Calculated properties

ZnWO4 in P2/c, Bi substituting for W, 1 in 8 by BEEF-vdW (remark: doubtful: it includes the strain energy of another functional's geometry) -> substitution energy 7.47 eV
cubic CuBC$_{4}$N$_{4}$ in P-43m, Ag incorporated on the Cu sublattice (AgCu), 1 out of 4 by HSE06 hybrid DFT -> substitution energy 0.81 eV
tetragonal CoAg$_{2}$Al$_{2}$ in I4mm, Cd incorporated on the Al sublattice (CdAl) (12-fold site), 1 out of 10 by TM (remark: doubtful: it includes the strain energy of another functional's geometry) -> substitution energy 0.05 eV
triclinic Ga$_{5}$AlPSb$_{5}$ in P1, As incorporated on the Sb sublattice (AsSb) (site 5 of 5), 1 out of 10 by rev-vdW-DF2 (remark: doubtful: it includes the strain energy of another functional's geometry) -> substitution energy -0.44 eV
Zr2PdAl3 in R-3m, Nb substituting for Zr, 1 in 8 by DFT (PBEsol) -> substitution energy 0.53 eV
BaIrNiZn in R3m, Ga substituting for Zn, 1 in 8 by DFT-LDA (remark: doubtful: it includes the strain energy of another functional's geometry) -> substitution energy -0.57 eV
MAX-phase Ti$_{2}$GaC, Mo incorporated on the Ti sublattice (MoTi), 1 out of 16 by r2SCAN meta-GGA -> substitution energy 0.83 eV
orthorhombic CaY$_{2}$O$_{4}$ in Cmcm, Sr incorporated on the Y sublattice (SrY), 1 out of 8 by MACE-MPA-0+D3(BJ) (machine-learned potential) -> substitution energy 3.09 eV
Mg2SiO4 in P-3m1, Se substituting for Si, 1 in 6 by mBEEF (remark: doubtful: it includes the strain energy of another functional's geometry) -> substitution energy 8.39 eV
cubic UNi$_{4}$Zn in F-43m, Co incorporated on the Ni sublattice (CoNi), 1 out of 16 by r2SCAN meta-GGA -> substitution energy 0.38 eV
monoclinic Li$_{7}$Mn$_{5}$O$_{12}$ in P2/m, Ru incorporated on the Mn sublattice (RuMn) (site 1 of 3), 1 out of 10 by DFT-LDA (remark: doubtful: it includes the strain energy of another functional's geometry) -> substitution energy 2.22 eV
A15 V$_{3}$Co, Au incorporated on the Co sublattice (Au$_{Co}$), 1 out of 8 by DFT (PBEsol) -> substitution energy 0.74 eV
tetragonal CuO in P4$_{2}$/mmc, Au incorporated on the Cu sublattice (AuCu), 1 out of 16 by r2SCAN meta-GGA -> substitution energy 1.57 eV
Sn3PtS6Se2 in P3m1, P substituting for Se (next to 3 Pt), 1 in 6 by r2SCAN meta-GGA (remark: doubtful: it includes the strain energy of another functional's geometry) -> substitution energy 0.84 eV
hexagonal CaNi$_{3}$Si$_{2}$ in P6/mmm, Zr incorporated on the Ca sublattice (ZrCa), 1 out of 6 by DFT (PBEsol) -> substitution energy -0.40 eV
LiNbO3-type NiTiO$_{3}$, Sb incorporated on the Ni sublattice (SbNi), 1 out of 8 by r2SCAN+rVV10 (remark: not the ground state) -> substitution energy 2.78 eV